{"formula": "BaV3(BO3)4", "sg": "#1", "xc": "r2SCAN+U", "elastic constant C44 [GPa]": 53.5, "elastic constant C55 [GPa]": 52.1, "elastic constant C66 [GPa]": 61.3, "elastic constant C14 [GPa]": -5.8, "elastic constant C15 [GPa]": -23.0, "elastic constant C16 [GPa]": -16.0}
{"formula": "Mg3InSn2", "sg": "#65", "xc": "r²SCAN", "elastic constant C11 [GPa]": 62.2, "elastic constant C12 [GPa]": 48.8, "elastic constant C13 [GPa]": 34.5, "elastic constant C22 [GPa]": 63.6, "elastic constant C23 [GPa]": 33.6, "elastic constant C33 [GPa]": 88.3}
{"formula": "Hf2FeGe", "sg": "#11", "xc": "r²SCAN", "elastic constant C44 [GPa]": 112, "elastic constant C55 [GPa]": 53.7, "elastic constant C66 [GPa]": 104, "elastic constant C15 [GPa]": -8.7, "elastic constant C25 [GPa]": 15.7, "elastic constant C35 [GPa]": -14.1}
{"formula": "CsGa2P5O16", "sg": "#7", "xc": "r²SCAN", "elastic constant C46 [GPa]": -3.0}
{"formula": "Y2Pd3AuSn4", "sg": "P-4m2", "xc": "r²SCAN", "elastic constant C11 [GPa]": 124, "elastic constant C12 [GPa]": 72.9, "elastic constant C13 [GPa]": 98.4, "elastic constant C33 [GPa]": 137, "elastic constant C66 [GPa]": 26.4}
{"formula": "iron tetraboride (FeB4)", "sg": "#71", "xc": "r²SCAN", "elastic constant C11 [GPa]": 553, "elastic constant C12 [GPa]": 141, "elastic constant C13 [GPa]": 120, "elastic constant C22 [GPa]": 486, "elastic constant C23 [GPa]": 48.8, "elastic constant C33 [GPa]": 989}
{"formula": "SrPtCuGa5", "sg": "#44", "xc": "r²SCAN", "elastic constant C44 [GPa]": 39.3, "elastic constant C55 [GPa]": 32.0, "elastic constant C66 [GPa]": 49.6}
{"formula": "BaMgRu2Ge2", "sg": "#99", "xc": "r²SCAN", "elastic constant C11 [GPa]": 153, "elastic constant C12 [GPa]": 44.3, "elastic constant C13 [GPa]": 35.3, "elastic constant C33 [GPa]": 54.6, "elastic constant C44 [GPa]": 21.3, "elastic constant C66 [GPa]": 65.1}
{"formula": "W2PdPt3", "sg": "Pmm2", "xc": "r²SCAN", "elastic constant C44 [GPa]": 189, "elastic constant C55 [GPa]": 90.3, "elastic constant C66 [GPa]": 172}
{"formula": "ordered Cd0.75Zn0.25O", "sg": "#65", "xc": "r²SCAN", "elastic constant C44 [GPa]": 59.1, "elastic constant C55 [GPa]": 36.4, "elastic constant C66 [GPa]": 60.6}
{"formula": "C4H14O6P2Sn", "sg": "#14", "xc": "r2SCAN+rVV10", "elastic constant C44 [GPa]": 10.2, "elastic constant C55 [GPa]": 12.2, "elastic constant C66 [GPa]": 11.3, "elastic constant C15 [GPa]": 3.9, "elastic constant C25 [GPa]": 1.8, "elastic constant C35 [GPa]": 6.8}
{"formula": "MgCuAs", "sg": "#129", "xc": "r²SCAN", "elastic constant C11 [GPa]": 164, "elastic constant C12 [GPa]": 20.9, "elastic constant C13 [GPa]": 67.8, "elastic constant C33 [GPa]": 142, "elastic constant C44 [GPa]": 52.6, "elastic constant C66 [GPa]": 14.4}